Calculated properties

Compound  Case  Method  Remark  Result
amorphous mixed oxide of indium, gallium and zinc in the atomic proportions 2:2:1  hydroxyl's O at interstitial H (charge +1)  LAK ΔSCF on r2SCAN geometries  a learned potential made the glass; some sites include a lasting rearrangement of the glass  intersite spread in the chemical shift of the O 1s photoelectron binding energy (1σ, 33 sites) 0.41 eV
amorphous mixed oxide of indium, gallium and zinc in the atomic proportions 2:1:1  O atom (neighbours In at 2.01 Å (which has 5 O), In at 2.12 Å (4 O), In at 2.15 Å (6 O); 3.02 Å from the defect) at an O vacancy (charge 0; the missing O was bonded to 3 In and 1 Ga; nearest metals In at 1.8 Å, Ga at 1.9 Å, In at 2.6 Å, In at 3.4 Å and In at 3.6 Å), 1 eV smearing, energy calibration from the experimental ZnO peak position  r2SCAN with a full core hole  not checked against measurements; a learned potential made the glass  O K-edge absorption intensity at the top of peak 1 of 2 (as a cross section) 0.83 Mb; cross section at the 2nd of 2 maxima in the O K-edge NEXAFS 0.73 Mb